Simulation summary

[r2SCAN ΔSCF on r2SCAN+rVV10 geometries] bare NiSi (010) substrate (Pnma axes, b < a, c), surface Ni atom (bonded to H and 4 Si; 0.1 Å above the adsorbate-free surface's top heavy atom) beside reacted SiH2I2 (split into SiH2 (on Ni and Si), I (on Ni) and I (on Si)), adsorbed at an areal density of 0.89/nm² (remark: its lab check passed, but had no case like this; the thin slab distorts; the surface is metastable, as it has a lower form; other products may be lower): Ni 2p3/2 binding energy shift relative to the substrate peak = -0.75 eV, Ni 2p3/2 XPS shift due to initial-state effects, measured from the substrate's own peak = -0.72 eV, final-state contribution to the Ni 2p3/2 core-level shift relative to the substrate peak = -0.03 eV